| formula | symmetry | theory | result |
|---|---|---|---|
| monoclinic P4Ti7 | C2/m | r²SCAN | plasma frequency 1.93 eV; RMS Fermi velocity 1.81 ×10⁵ m/s; product of electrical resistivity ρ and carrier mean free path λ 26.5 ×10⁻¹⁶ Ω m²; minimum plasma energy ħω_p 1.43 eV; largest intraband plasma frequency 2.47 eV; electrical resistivity times electron mean free path (ρ·λ) for transport along the best axis 17.1 ×10⁻¹⁶ Ω m² |
| monoclinic Cu4GePd | C2/m | r²SCAN | plasma frequency 6.40 eV; RMS Fermi velocity 7.59 ×10⁵ m/s; product of electrical resistivity ρ and carrier mean free path λ 9.62 ×10⁻¹⁶ Ω m²; minimum plasma energy ħω_p 5.91 eV; largest intraband plasma frequency 7.03 eV; electrical resistivity times electron mean free path (ρ·λ) for transport along the best axis 8.56 ×10⁻¹⁶ Ω m² |
| orthorhombic Al2NiPd8 | Immm | r²SCAN | plasma frequency 3.13 eV; RMS Fermi velocity 3.27 ×10⁵ m/s; product of electrical resistivity ρ and carrier mean free path λ 18.9 ×10⁻¹⁶ Ω m²; minimum plasma energy ħω_p 2.91 eV; largest intraband plasma frequency 3.28 eV; electrical resistivity times electron mean free path (ρ·λ) for transport along the best axis 18.3 ×10⁻¹⁶ Ω m² |
| cubic AmPd2 | Fd-3m | r²SCAN | plasma frequency 2.75 eV; RMS Fermi velocity 3.06 ×10⁵ m/s; product of electrical resistivity ρ and carrier mean free path λ 23.3 ×10⁻¹⁶ Ω m²; charge-current spin polarization P_j 20 % |
| orthorhombic AuGa3Sc2 | Pmm2 | r²SCAN | plasma frequency 4.38 eV; RMS Fermi velocity 5.09 ×10⁵ m/s; product of electrical resistivity ρ and carrier mean free path λ 14.0 ×10⁻¹⁶ Ω m²; minimum plasma energy ħω_p 3.50 eV; largest intraband plasma frequency 5.31 eV; electrical resistivity times electron mean free path (ρ·λ) for transport along the best axis 10.2 ×10⁻¹⁶ Ω m² |
| hexagonal C2SSiZr4 | P-6m2 | r²SCAN | plasma frequency 3.46 eV; RMS Fermi velocity 4.07 ×10⁵ m/s; product of electrical resistivity ρ and carrier mean free path λ 18.0 ×10⁻¹⁶ Ω m²; minimum plasma energy ħω_p 2.31 eV; largest intraband plasma frequency 3.91 eV; electrical resistivity times electron mean free path (ρ·λ) for transport along the best axis 14.1 ×10⁻¹⁶ Ω m² |
| tetragonal AuBi2Y | I4/mmm | r2SCAN+rVV10 | plasma frequency 4.48 eV; RMS Fermi velocity 7.15 ×10⁵ m/s; product of electrical resistivity ρ and carrier mean free path λ 20.0 ×10⁻¹⁶ Ω m²; minimum plasma energy ħω_p 2.68 eV; largest intraband plasma frequency 5.15 eV; electrical resistivity times electron mean free path (ρ·λ) for transport along the best axis 16.1 ×10⁻¹⁶ Ω m² |
| SrYMg4 | F-43m | r²SCAN | plasma frequency 3.49 eV; RMS Fermi velocity 4.63 ×10⁵ m/s; product of electrical resistivity ρ and carrier mean free path λ 19.2 ×10⁻¹⁶ Ω m² |